{"formula": "SiB₂O₅", "sg": "C2, monoclinic", "xc": "r2SCAN+rVV10", "formation energy [eV per atom]": -2.7}
{"formula": "NaBa2AgO4", "sg": "I4/mmm", "xc": "r2SCAN+rVV10", "formation energy [eV per atom]": -1.9}